Computed values

Cd7ZnTe8 [F-43m, #216] / r2SCAN+rVV10 / total magnetic moment per atom: 0.0 μB per atom